DFT results

At the HSE level, the (11-20) surface plane of CoMo2NiSi2 in R3m (5.8 Å thick film) (remark: doubtful: it includes the strain energy of another functional's geometry) shows a surface energy per unit area of 2.04 J m-2.
According to HSE, the (110) surface plane of InPdPtY in F-43m (4.7 Å thick film) has a calculated E_gap of 0.00 eV.
At the mBEEF level, a (001) film of AuAg4 (about 10 Å thick ({100} on the underlying cubic axes)) (remark: doubtful) shows an electron work function of 4.17 eV.
At the optB88-vdW level, a Cd_Au center (next to 7 Al) in Al6Au3Co in P3m1 (1 in every 12 substituted) (remark: doubtful: it includes the strain energy of another functional's geometry) shows a substitutional energy of 1.86 eV.
According to HSE, the (11-20) surface of KBiSeTe in R3m (10.9 Å film) has an average nearest-neighbour interatomic distance of 2.931 angstrom, a vertical distance between the film's topmost and bottommost nuclei of 9.334 angstrom and a minimum nearest-neighbour distance of 2.680 angstrom.
At the GAM level, the (100) surface plane of BiSc5 in Cmmm (8.9 Å thick film) (remark: doubtful: it includes the strain energy of another functional's geometry) shows a surface energy per unit area of 1.23 J m-2.
At the GGA-PBEsol level, Ba4Mo2OS7 in C2/m shows a calculated E_gap of 0.00 eV.
According to PET-MAD-S 1.6 (machine-learned potential), Ti substituting for Sc (site 1 of 3) in MgSc3Pt2 in Pmc21 (1 in 12) has a substitutional energy of 0.80 eV.
According to HSE, FeGe2ScZr in C2/m has a ΔEf of -0.49 eV atom⁻¹.
According to r2SCAN+rVV10, Cd3Ge2HgTe8 in C2 (remark: doubtful: it includes the strain energy of another functional's geometry) has a mixing enthalpy with respect to I-42m Hg2GeTe4 and I-42m Cd2GeTe4 of 0.642 meV/atom.
At the N12 level, a C_P center in Al2NP in Pmc21 (dopant: C, 25%) shows a calculated largest eigenvalue gap in the neighborhood of the Fermi level of 0.385 eV and a calculated energy separation between the highest filled and lowest empty states of 0.000 eV.
At the r²SCAN level, the (010) surface of ZrMo2B4 in Immm (8.2 Å film) shows an average nearest-neighbour interatomic distance of 2.049 angstrom, a vertical distance between the film's topmost and bottommost nuclei of 6.725 angstrom and a minimum nearest-neighbour distance of 1.805 angstrom.